Ga4SeS3 [Cm], sheet, 1 layer by PBEsol+D3 -> cleavage energy 0.38 J/m²